Crystal, Symmetry, Functional, Remark, Result
Cs₂NaLiS₂, "P4̄m2, tetragonal", rMGGAC, doubtful, electron effective mass 0.71 mₑ
YRhP, P-62m, WC, -, density of states N(E) averaged over approximately E_F ± 0.2 eV 0.713 states/eV per atom